hybrid DFT (HSE06) predicts that K₃Ag₃N₂ (R-3m) has a calculated direct band gap of 1.74 eV. G0W0@r²SCAN gives Cs₂PoSeS (Imm2) (start: r²SCAN) a minimum direct G0W0 band gap (r2SCAN starting point) of 1.74 eV and a G₀W₀/r²SCAN gap difference Eg(direct) − Eg(fundamental) of 0.08 eV. DFT (PBEsol) predicts that ThC₂ (P3₁21) has a total magnetic moment per atom of 0.00 Bohr magnetons per atom. linear response in PBEsol predicts that Rh₃TlSn₂ (P6/mmm) has an electron-phonon coupling strength of 0.26. DFT (r2SCAN) gives SrMgSn₃ (I4mm) a crystallographic density Dx of 5.15 g/cm3, a signed distance to the hull of all other phases (positive above) of 136 meV per atom, a cohesion energy of 2.96 eV atom⁻¹ and a DOS at the Fermi level of 0.39 per eV per atom. DFT (r2SCAN) gives LaPrC4 (P4/mmm) (remark: 4f levels left out) a calculated VBM–CBM gap of 0.00 eV. r²SCAN+rVV10 predicts that K₂ZnSn (Cmcm) has a signed distance to the hull of all other phases (positive above) of -12 meV per atom. linear response in r²SCAN predicts that Y₅GaAl₂Si₇ (P-6m2) has an electron-phonon coupling strength of 0.71. DFT (r2SCAN) gives Rh₂Al₉ (P2₁/c) a total magnetic moment per atom of 0.00 Bohr magnetons per atom. r²SCAN, of the electrons alone, at long wavelengths gives Cs₄Mo₃Re₂O₁₈ (C2/c) an index of refraction of 1.654 and a linear birefringence of 0.050. DFT (r2SCAN) predicts that Pt₄Sn₃As₂Se₃ (R3) has a cell volume per atom of 20.3 Å³/atom. r²SCAN+rVV10 predicts that CsPt2S3 (R-3m) has a crystallographic density Dx of 6.79 g/cm3, a signed distance to the hull of all other phases (positive above) of -51 meV per atom and a cohesion energy of 4.53 eV atom⁻¹. phonons alone in r²SCAN, at 300 K gives ordered Mg₀.₅Zn₀.₅Ag (Fm-3m) an electron mean free path λ at 300 K (r2SCAN) of 19.2 nm. G0W0 with spin-orbit coupling predicts that Cd2ZnTeO6 (R3) has a calculated VBM–CBM gap of 2.89 eV. r²SCAN+rVV10 predicts that Na₂SnAs₂ (I-42d) has a formation energy per atom of -0.43 eV atom⁻¹. DFT (r2SCAN) gives Sr₂Pd₁₈Sb₃P₇ (P3m1) a crystallographic density Dx of 8.15 g/cm3, a signed distance to the hull of all other phases (positive above) of 26 meV per atom, a cohesion energy of 4.23 eV atom⁻¹ and a DOS at the Fermi level of 0.48 per eV per atom.